Computed values

The reaction O-H* + RuCp2 → O-Ru(C5H5)* + CpH (RuCp2 = bis(cyclopentadienyl)ruthenium) on amorphous WO3 with 4.1 OH per nm² (a model of tungsten's native oxide) (1.46 nm² cell, gas at 10 Pa) was studied in transition-state theory on HSE06-D3(BJ)//r2SCAN+rVV10 (remark: r2SCAN+rVV10 missed its lab check on sticking probabilities; an approximate top, which may be no true saddle; one patch of a glass that a learned potential made; other bonds change too; with estimated vibrations), where its log10 of the net rate per site in s⁻¹, ignoring competing reactions (150 °C) equals -4.1, its log10 of the net rate per site in s⁻¹, ignoring competing reactions (250 °C) equals -2.6, its log10 of the net rate per site in s⁻¹, ignoring competing reactions (350 °C) equals -1.8 and its log10 of the net rate per site in s⁻¹, ignoring competing reactions (450 °C) equals -1.4.
Within transition-state theory on rev-vdW-DF2//r2SCAN+rVV10, the reaction N-H* + Ru(C6H6)(chd) → N-Ru(C6H6)(chd·H)* (Ru(C6H6)(chd) = (benzene)(1,3-cyclohexadiene)ruthenium) at a full inhibitor layer of acetic acid (bound by AcOH + NH2* → C2H3O2* + NH3; 4.3 per nm²), less one molecule per cell, on amorphous Si3N4 with 4.3 NH2 and 4.3 NH per nm² (1.16 nm² cell, gas at 10 Pa) (remark: not checked against measurements; a spectator ligand has slipped on or left its metal; its edge-sharing tetrahedra may be unusually reactive; one patch of a glass that a learned potential made; the product can fall back, so it assumes a further step that takes 1 s; the slab has a lower form; with estimated vibrations) is found to have a log10 of the net rate per site in s⁻¹, ignoring competing reactions (150 °C) of -22.5, a log10 of the net rate per site in s⁻¹, ignoring competing reactions (250 °C) of -21.1 and a log10 of the net rate per site in s⁻¹, ignoring competing reactions (350 °C) of -20.2.
Within transition-state theory on r2SCAN+rVV10, the reaction O-[C3H9Si]* + Hf(NEtMe)4 → O-Hf(NEtMe)3* + [C3H9Si]NEtMe (Hf(NEtMe)4 = tetrakis(ethylmethylamido)hafnium) at a full inhibitor layer of (dimethylamino)trimethylsilane (bound by SiMe3(NMe2) + H* → SiC3H9* + C2H7N; 2.5 per nm²), less one molecule per cell, on amorphous HfO2 with 6.7 OH per nm² (1.19 nm² cell, gas at 10 Pa) (remark: not checked against measurements; crowded by its periodic images; one patch of a glass that a learned potential made; other bonds change too; with estimated vibrations) is found to have a log10 of the net rate per site in s⁻¹, ignoring competing reactions (150 °C) of -11.0, a log10 of the net rate per site in s⁻¹, ignoring competing reactions (250 °C) of -10.6 and a log10 of the net rate per site in s⁻¹, ignoring competing reactions (350 °C) of -10.2.
The reaction RuO4 → RuO4* (between the inhibitors) at a full inhibitor layer of butanoic acid (bound by nPrCOOH → C4H7O2* + ½ H2; 6.1 per nm²), less one molecule per cell, on bare Cu(111) (1.48 nm² cell, gas at 10 Pa) was studied in transition-state theory on rev-vdW-DF2//r2SCAN+rVV10 (remark: not checked against measurements; from a constrained structure, not a true saddle; the adsorbed precursor is ionized, so this holds only at about one per cell; the inhibitors move aside, over an unknown barrier; the top may be a constrained point on the way into the layer; with estimated vibrations), where its log10 of the net rate per site in s⁻¹, ignoring competing reactions (150 °C) equals 3.2, its log10 of the net rate per site in s⁻¹, ignoring competing reactions (250 °C) equals 2.7 and its log10 of the net rate per site in s⁻¹, ignoring competing reactions (350 °C) equals 2.4.
Within transition-state theory on rev-vdW-DF2//r2SCAN+rVV10, the reaction O-H* + Ru(acac)2(CO)2 → O-Ru(acac)(CO)2* + Hacac (Ru(acac)2(CO)2 = bis(acetylacetonato)dicarbonylruthenium) at a full inhibitor layer of (dimethylamino)trimethylsilane (bound by SiMe3(NMe2) + H* → SiC3H9* + C2H7N; 2.8 per nm²) on amorphous SiO₂ surface with an OH density of 4.1 nm⁻² (1.45 nm² cell, gas at 10 Pa) (remark: not checked against measurements; from a constrained structure, not a true saddle; one patch of a glass that a learned potential made; the final products' energy is unknown; the slab has a lower form; with estimated vibrations) is found to have a log10 of the net rate per site in s⁻¹, ignoring competing reactions (150 °C) of -46.1, a log10 of the net rate per site in s⁻¹, ignoring competing reactions (250 °C) of -38.1 and a log10 of the net rate per site in s⁻¹, ignoring competing reactions (350 °C) of -32.6.
Within transition-state theory on rev-vdW-DF2//r2SCAN+rVV10, the reaction [C6H5N]H* + Ta(NMe2)5 → [C6H5N]Ta(NMe2)4* + HNMe2 (Ta(NMe2)5 = pentakis(dimethylamido)tantalum) at a full inhibitor layer of aniline (bound by aniline → C6H6N* + ½ H2; 1.9 per nm²), less one molecule per cell, on clean Ru(0001) surface (1.57 nm² cell, gas at 10 Pa) (remark: not checked against measurements; with estimated vibrations) is found to have a log10 of the net rate per site in s⁻¹, ignoring competing reactions (150 °C) of -7.0, a log10 of the net rate per site in s⁻¹, ignoring competing reactions (250 °C) of -7.0 and a log10 of the net rate per site in s⁻¹, ignoring competing reactions (350 °C) of -7.0.
Within transition-state theory on HSE06-D3(BJ)//r2SCAN+rVV10, the reaction O-[C2H5]* + MoO2Cl2 → O-MoOCl2(O[C2H5])* at a full inhibitor layer of iodoethane (bound by EtI + H* → C2H5* + HI; 4.5 per nm²), less one molecule per cell, on amorphous Al₂O₃ surface with an OH density of 7.2 nm⁻² (1.11 nm² cell, gas at 10 Pa) (remark: not checked against measurements; one patch of a glass that a learned potential made; the slab has a lower form; with estimated vibrations) is found to have a log10 of the net rate per site in s⁻¹, ignoring competing reactions (250 °C) of -17.0, a log10 of the net rate per site in s⁻¹, ignoring competing reactions (400 °C) of -13.4 and a log10 of the net rate per site in s⁻¹, ignoring competing reactions (550 °C) of -11.0.
Within transition-state theory on r2SCAN+rVV10, the reaction HfCl4 → HfCl3* + Cl* at a full inhibitor layer of acetylacetone (enol) (bound by Hacac + OH* → C5H7O2* + H2O; 2.5 per nm²) on non-crystalline RuO₂ skin on Ru(0001) carrying 3.8 OH groups per nm² (native oxide of ruthenium, modelled) (1.57 nm² cell, gas at 10 Pa) (remark: not checked against measurements; one patch of a glass that a learned potential made; the product can fall back, so it assumes a further step that takes 1 s; with estimated vibrations) is found to have a log10 of the net rate per site in s⁻¹, ignoring competing reactions (150 °C) of -1.8, a log10 of the net rate per site in s⁻¹, ignoring competing reactions (250 °C) of -1.4 and a log10 of the net rate per site in s⁻¹, ignoring competing reactions (350 °C) of -1.4.
Within transition-state theory on r2SCAN+rVV10, the reaction AlEt3 → AlEt2* + Et* (AlEt3 = triethylaluminium) at a full inhibitor layer of (dimethylamino)trimethylsilane (bound by SiMe3(NMe2) → SiC5H14N* + ½ H2; 2.0 per nm²), less one molecule per cell, on clean Mo(110) surface (1.54 nm² cell, gas at 10 Pa) (remark: not checked against measurements; the product can fall back, so it assumes a further step that takes 1 s; with estimated vibrations) is found to have a log10 of the net rate per site in s⁻¹, ignoring competing reactions (150 °C) of 4.3, a log10 of the net rate per site in s⁻¹, ignoring competing reactions (250 °C) of 3.9 and a log10 of the net rate per site in s⁻¹, ignoring competing reactions (350 °C) of 3.4.
Within transition-state theory on r2SCAN+rVV10, the reaction HfCp(NMe2)3 → C11H22HfN3* + H* (by C-H scission; HfCp(NMe2)3 = (cyclopentadienyl)tris(dimethylamido)hafnium) at a full inhibitor layer of thiophene (bound by thiophene → C4H4S*; 2.7 per nm²) on clean W(110) surface (1.48 nm² cell, gas at 10 Pa) (remark: not checked against measurements; a product has no bond to the surface, and might desorb; assumes that the H is carried off; with estimated vibrations) is found to have a log10 of the net rate per site in s⁻¹, ignoring competing reactions (150 °C) of -7.8, a log10 of the net rate per site in s⁻¹, ignoring competing reactions (250 °C) of -7.6 and a log10 of the net rate per site in s⁻¹, ignoring competing reactions (350 °C) of -7.5.
Within transition-state theory on optB88-vdW//r2SCAN+rVV10, the reaction Ru(C6H6)(chd) → Ru(chd)* + C6H6* (Ru(C6H6)(chd) = (benzene)(1,3-cyclohexadiene)ruthenium) at a full inhibitor layer of aniline (bound by aniline → C6H6N* + ½ H2; 4.5 per nm²) on clean TiN (100) facet (1.78 nm² cell, gas at 10 Pa) (remark: not checked against measurements; a structure isn't fully relaxed; from a constrained structure, not a true saddle; the final products' energy is unknown; with estimated vibrations) is found to have a log10 of the net rate per site in s⁻¹, ignoring competing reactions (150 °C) of -72.0, a log10 of the net rate per site in s⁻¹, ignoring competing reactions (250 °C) of -58.5 and a log10 of the net rate per site in s⁻¹, ignoring competing reactions (350 °C) of -49.2.
The reaction Ge2H6 → GeH3* + GeH3* on clean p(2×2)-reconstructed Si(100) surface with asymmetric dimers (1.18 nm² cell, gas at 10 Pa) was studied in transition-state theory on HSE06-D3(BJ)//r2SCAN+rVV10 (remark: r2SCAN+rVV10 missed its lab check on sticking probabilities; a lower path may exist; other bonds change too; with estimated vibrations), where its log10 of the net rate per site in s⁻¹, ignoring competing reactions (150 °C) equals 2.0, its log10 of the net rate per site in s⁻¹, ignoring competing reactions (250 °C) equals 2.0, its log10 of the net rate per site in s⁻¹, ignoring competing reactions (350 °C) equals 2.0 and its log10 of the net rate per site in s⁻¹, ignoring competing reactions (450 °C) equals 2.0.